r2SCAN+rVV10 run on La3IrS2 (Immm) finished: density of states at the Fermi level with spin-orbit coupling = 0.62 per eV per atom, binding energy per atom relative to free atoms (SOC included) = 6.09 eV per atom